Calculated properties

Formula & Symmetry & System & Method & Remark & Result \\
\hline
gaseous IrCl(CO)3⁻ & - & doublet, anion of: tricarbonylchloroiridium & ωB97X-D3(BJ) & - & zero-point vibrational energy (ZPVE) 0.691 eV; lowest harmonic frequency 31 1/cm; highest ν$_{harm}$ 2096 1/cm \\
CH$_{3}$ adlayer on the Si/Ti-terminated Ti$_{5}$Si$_{3}$(0001) surface & - & 1.44 nm² cell & r2SCAN+rVV10//rev-vdW-DF2 & not checked against measurements; the surface itself rearranges; run without spin, with rev-vdW-DF2's change with spin added & E$_{ads}$ per adsorbate at 11.8 nm⁻² (average, negative = bound) -1.38 eV \\
TiO$_{2}$:Al (rutile, 2 Al_Ti + 1 V_O in 16 f.u.) & - & lowest arrangement found, (100) film at +1% biaxial strain, space group P1 & DD-PBE0 on r2SCAN+rVV10 geometries & not checked against measurements; the rutile cell can't hold a distortion that may lower it & theoretical bandgap 3.4 eV \\
a-Si$_{3}$N$_{4}$ (4.3 F nm⁻², 4.3 NH nm⁻²) & - & etch step (*N)SiF3 + H2O(g) → *NH + SiF3(OH)(g) (H2O breaking the last Si-N back bond; once the site has reacted with 2 HF), at the Si that starts bonded to F at 1.57, F at 1.57, F at 1.58 and N at 1.68 Å, whose 1.68 Å bond breaks, 1.16 nm² cell & rev-vdW-DF2//r2SCAN+rVV10 & r2SCAN+rVV10 missed its lab check on barriers; a higher saddle may lie on the way; its edge-sharing tetrahedra may be unusually reactive; one patch of a glass that a learned potential made; one site of one small amorphous model; the reference surface relaxed to a lower form; the surface is metastable, as it has a lower form & activation energy from the adsorbed state 1.27 eV; ΔE‡ measured from the separated reactants 0.63 eV; reverse activation energy relative to the adsorbed products 1.07 eV \\
gas-phase reaction Ag(nacnac) → Ag + nacnac & - & nacnac: N,N'-dimethyl-2,4-pentanediiminato & r2SCAN-D4//PBE0-D3(BJ) & not checked against measurements & bond dissociation enthalpy, ΔH_298 205.5 kJ/mol \\
surface reaction Al(C$_{2}$H$_{5}$)$_{3}$Cl_ads → Al(C$_{2}$H$_{5}$)$_{3}$_ads + Cl_ads on CoAl(110), Al/Co termination & - & - & harmonic transition-state theory on RPBE//rev-vdW-DF2 & - & log10 k$_{f}$(200 °C) in s⁻¹ 11.5; log10 k$_{f}$(300 °C) in s⁻¹ 11.7; log10 k$_{f}$(400 °C) in s⁻¹ 11.8; log10(k$_{rev}$/s⁻¹) at 300 °C, per site at unit coverages 2.5 \\
hcp Ru asymmetric 22° GB (10 $\bar{9}$ $\bar{1}$ 7)/(5 $\bar{1}$1 6 7) with interstitial O & - & site ranked 2 of 136 from the most stable by a learned potential, 0.84 solute atoms per nm² & DFT (r2SCAN) & not checked against measurements & energy of segregation from the most favorable bulk Ru site (negative for exothermic segregation) -2.48 eV \\
gaseous AlH2Et & - & name: ethyldihydridoaluminium & PBE0-D3(BJ)//ωB97X-D3(BJ) & not checked against measurements & AEA 0.33 eV; anion vertical electron detachment energy (VEDE) 0.96 eV \\
process CuCl(OH)(g) + e⁻ → Cu(OH)(g) + Cl⁺(g) + 2e⁻ & - & - & CCSD(T)//ωB97X-D3(BJ) & not checked against measurements & reaction threshold energy from thermochemistry at 0 K 15.88 eV \\
AlN (wurtzite), Mg content 16.7% and Ta content 8.33% of cation sites & - & (0001) film at +3% biaxial strain, one quasi-random Al36Mg8Ta4N48 cell & r2SCAN+rVV10 & not checked against measurements & static dielectric constant perpendicular to c at fixed strain 9.04; ε$_{∥}$(0) for E ∥ c at fixed strain 11.61 \\
a single Cu adatom on Mo(110) with Cu in a quarter of its top layer & - & - & DFT (PBEsol) & the same calculation in r2SCAN+rVV10 missed its lab check on metal adatoms; the added element's arrangement is assumed & adsorption energy referenced to the isolated gas-phase atom (negative if bound) -3.778 eV \\
CuAu-I ordered InGaAs$_{2}$ & P$\bar{4}$m2 & interstitial hydrogen, In and Ga in alternate (001) planes (the real alloy is mostly random), charge +1, Cs symmetry, local vibrational mode: the highest of 3, mainly a stretch of As-H & HSE06 at r2SCAN's lattice & rough, as the stretch pulls hard on its neighbours & harmonic wavenumber for a supercell of 64 lattice sites with single-k-point sampling 2065 1/cm \\
alpha-quartz SiO$_{2}$ & P3$_{2}$21 & complex of aluminum incorporated on the silicon sublattice and carbon incorporated on the silicon sublattice, charge 0, C1 symmetry, local vibrational mode: the 2nd highest of 2 & HSE06 at r2SCAN's lattice & its lab check passed, but had no case like this & harmonic frequency 1448 1/cm \\
β-SiC & - & molybdenum incorporated on the silicon sublattice, neutral, 2 unpaired electrons & DFT (r2SCAN) & - & Mo–C interatomic distance (4 closest C neighbours) 2.03 Å; k$_{stretch}$(Mo–C) for the 4 nearest C atoms 11.8 eV/Å² \\
Bi on In's site in free-standing monolayer InSe & - & - & rev-vdW-DF2 & such values missed their lab check & E(2+/+) - E$_{VBM}$ -0.36 eV; E$_{CBM}$ - E(2+/+) 1.82 eV; absolute (+2/+1) transition level (vacuum level = 0) -6.52 eV; E(+/0) - E$_{VBM}$ 0.16 eV; E$_{CBM}$ - E(+/0) 1.30 eV; absolute (+1/0) transition level (vacuum level = 0) -5.99 eV \\
amorphous-phase InGaZnO$_{4}$ & - & O atom (bonded to 2 In and 1 Ga; 3.93 Å from the defect) at interstitial H (charge -1; as a hydroxyl; nearest metals Ga at 2.4 Å, In at 2.6 Å, Ga at 2.7 Å, Zn at 2.8 Å and In at 3.3 Å) & DFT (r2SCAN) & such values missed their lab check; a learned potential made the glass; it may ionize in a larger cell; metals trap two of the electrons, and in HSE06 such forms are almost never as stable as charge +1 & ¹⁷O C_Q 4.45 MHz; quadrupolar asymmetry 0.68 \\